RPA+ on HSE06's orbitals predicts that Ru diffusing interstitially in θ-Al2O3 (1+ charge state, unpaired electrons: 1) (remark: this method missed its lab check) has a migration barrier (along [0 1 0]) of 0.69 eV.

CCSD(T) embedded in RPA+ gives Si diffusing interstitially in AlAs (neutral charge state) (remark: At the highest saddle the closed shell isn't the lowest electronic state; If the spin changes on the way, to 2 unpaired electrons, the barrier in r2SCAN could be as low as 0.52 eV) a migration barrier (in all three dimensions) of 0.65 eV.

HSE06 predicts that S migration by the interstitial mechanism in Si3N4 (β-phase, charge -2) (remark: this method missed its lab check) has a migration barrier (along [0 0 1]) of 0.09 eV.

r²SCAN on a learned potential's paths gives Cu diffusing interstitially in η-Ti4Cu2O (path: the easiest) a migration barrier of 0.51 eV.

r²SCAN predicts that V_O-mediated C_O diffusion in α-quartz SiO2 (neutral charge state, unpaired electrons: 2) (remark: The r2SCAN search in the smaller supercell gave a path whose top lies 0.2 eV above this path's highest saddle in that same cell; this method missed its lab check) has a migration barrier (in all three dimensions) of 4.34 eV.

HSE06 on a learned potential's paths gives S vacancy hopping in ordered ZnSe0.25S0.75 in P-43m (ion charge: -2, path: the easiest) a migration barrier of 1.58 eV.

HSE06 gives Ni diffusing interstitially in bixbyite Y2O3 (neutral charge state) (remark: this method missed its lab check) a migration barrier (in all three dimensions) of 1.59 eV.

RPA+ on r²SCAN's orbitals gives Cu migration by the interstitial mechanism in SiC (4H, charge +1) (remark: this method missed its lab check) a migration barrier (in all three dimensions) of 1.67 eV.

HSE06 gives F diffusing interstitially in bulk 2H-WSe2 (1- charge state) (remark: r2SCAN's barrier changed by -0.10 eV from the smaller supercell to the larger, so it may not be converged in the cell's size) a migration barrier (within the (0 0 1) plane) of 1.32 eV.

r²SCAN predicts that H diffusing interstitially in rock salt TiC has a migration barrier (in all three dimensions) of 0.58 eV.

HSE06 on a learned potential's paths gives La diffusing interstitially in cubic La2O3 (ion charge: 3, path: the easiest) a migration barrier of 1.10 eV.

RPA+ on HSE06's orbitals gives K migration by the interstitial mechanism in HfO2 (polar orthorhombic, charge +1) (remark: this method missed its lab check) a migration barrier (along [1 0 0]) of 1.67 eV.

HSE06 gives Al diffusing interstitially in hexagonal BN (1+ charge state) a migration barrier (within the (0 0 1) plane) of 0.20 eV.

HSE06 gives Pd migration by the interstitial mechanism in GaP (zinc-blende, charge 0) a migration barrier (in all three dimensions) of 0.41 eV.

HSE06 gives Na diffusing interstitially in anatase TiO2 (1+ charge state) (remark: this method missed its lab check) a migration barrier (in all three dimensions) of 0.49 eV.

RPA+ on r²SCAN's orbitals gives V_In-mediated Mg_In diffusion in bixbyite In2O3 (4- charge state) (remark: The guest and the vacancy have formal charges of one sign, so they may repel, and be kept together only by the definition; this method missed its lab check) a migration barrier (in all three dimensions) of 2.01 eV.

r²SCAN on a learned potential's paths gives Hf vacancy hopping in Hf3GeO8 in I-42m (ion charge: 4, path: the easiest) a migration barrier of 2.87 eV.

RPA+ on r²SCAN's orbitals predicts that Al migration by the interstitial mechanism in GaSb (zinc-blende, charge +1) has a migration barrier (in all three dimensions) of 1.69 eV.

r²SCAN predicts that Sn diffusing interstitially in GaN (4+ charge state) (remark: In r2SCAN a form with the displaced host atom further from the guest, or the host further rearranged, lies up to 0.5 eV below the lowest compact form) has a migration barrier (within the (0 0 1) plane) of 2.00 eV and a upper bound on the migration barrier (in all three dimensions) of 2.48 eV.

r²SCAN gives Fe diffusing interstitially in rhombohedral LaAlO3 (3+ charge state, unpaired electrons: 3) a migration barrier (along [1 2 -1]) of 2.13 eV and a upper bound on the migration barrier (in all three dimensions) of 2.23 eV.

r²SCAN predicts that Mg migration by the vacancy mechanism in AlN (wurtzite, on Al's site, paired with a vacancy of Al, charge -4) (remark: The guest and the vacancy have formal charges of one sign, so they may repel, and be kept together only by the definition; this method missed its lab check) has a migration barrier (within the (0 0 1) plane) of 2.38 eV.

HSE06 on a learned potential's paths predicts that Sr vacancy hopping in Sr4Bi2O in I4/mmm (ion charge: 2, path: the easiest) has a migration barrier of 0.83 eV.

r²SCAN on a learned potential's paths gives Zn diffusing interstitially in spinel ZnGa2O4 (ion charge: 2, path: the easiest) a migration barrier of 0.30 eV.

r²SCAN on a learned potential's paths gives Al diffusing interstitially in TiMoAl6 in P4/mmm (path: the easiest) a migration barrier of 0.92 eV.

HSE06 on a learned potential's paths predicts that O diffusing interstitially in orthorhombic LaTiO3 (ion charge: -2, path: the easiest) has a migration barrier of 0.23 eV.

r²SCAN gives He migration by the interstitial mechanism in Ta in Im-3m (bcc) a migration barrier (in all three dimensions) of 0.10 eV.

r²SCAN predicts that N diffusing interstitially in α-quartz GeO2 (1- charge state) has a migration barrier (in all three dimensions) of 1.76 eV.

RPA+ on HSE06's orbitals gives N diffusing interstitially in tetragonal SrTiO3 (3+ charge state) (remark: this method missed its lab check) a migration barrier (within the (0 0 1) plane) of 0.40 eV.

r²SCAN predicts that S diffusing interstitially in MgO (2+ charge state) has a migration barrier (within the (1 1 1) plane) of 0.33 eV and a upper bound on the migration barrier (in all three dimensions) of 0.39 eV.

r²SCAN predicts that V_Cu-mediated Zr_Cu diffusion in Cu has a migration barrier (in all three dimensions) of 0.86 eV, a top of the highest hop in which the guest moves of 0.26 eV, an activation energy of diffusion of 1.71 eV, a vacancy formation energy of 1.18 eV and a solute-vacancy binding energy (positive if they attract) of 0.34 eV.

RPA+ on r²SCAN's orbitals predicts that Ru diffusing interstitially in GaAs (neutral charge state, unpaired electrons: 2) (remark: The search reached its limit of time before it had tried every likely hop, so a lower path is likelier than usual) has a migration barrier (in all three dimensions) of 0.87 eV.

r²SCAN predicts that V_Zn-mediated Ca_Zn diffusion in zinc blende ZnS (2- charge state) (remark: The r2SCAN search in 216 sites also met a path whose top is at only about 1.3 eV) has a migration barrier (in all three dimensions) of 1.66 eV.